First-principles data

crystal  functional  remark  minimum energy thermochemically required for the reaction at 0 K [eV]
gas-phase dissociative ionization e⁻ + Ru(CO)4(PMe3) → Ru(CO)3(PMe3) + CO⁺ + 2 e⁻  B2GP-PLYP-D3(BJ)//ωB97X-D3(BJ)  not checked against measurements  15.61
the gas-phase dissociative electron attachment e⁻ + SnMe3Et → SnMe2Et⁻ + CH3  PBE0-D3(BJ)//ωB97X-D3(BJ)  not checked against measurements  1.39
reaction TiCl₃(OAc)(g) + e⁻ → TiCl₃⁺(g) + OAc(g) + 2e⁻  PBE0-D3(BJ)//ωB97X-D3(BJ)  not checked against measurements  12.83
the gas-phase dissociative electron attachment e⁻ + GaF3(SMe2) → GaF3⁻ + Me2S  ωB97M-V//ωB97X-D3(BJ)  not checked against measurements  -0.53
formation of the PH₃⁺/AlH₃⁻ ion pair in electron collisions with free AlH₃(PH₃) molecules  PBE0-D3(BJ)//ωB97X-D3(BJ)  not checked against measurements  9.89
gas-phase electron-impact dissociative ionization e + AlCl(OH)₂ → Al(OH)₂⁺ + Cl + 2e  B2GP-PLYP-D3(BJ)//ωB97X-D3(BJ)  not checked against measurements; a structure keeps a stray imaginary mode  12.27
gas-phase electron-impact dissociative ionization NbCl₃ + e⁻ → Cl⁺ + NbCl₂ + 2e⁻  ωB97M-V//ωB97X-D3(BJ)  not checked against measurements  17.30
gas-phase dissociative ionization e⁻ + BCl(NMe3) → BCl + NMe3⁺ + 2 e⁻  ωB97M-V//ωB97X-D3(BJ)  not checked against measurements  8.23